Ga2O3 in the amorphous state, O atom (bonded to 3 Ga at 1.86 to 1.92 Å) (the higher in coupling of 2 such), defect-free, quenched sample 7 by r²SCAN (remark: such values missed their lab check; a learned potential made the glass) => ¹⁷O C_Q 7.38 MHz, quadrupolar asymmetry parameter ηQ 0.41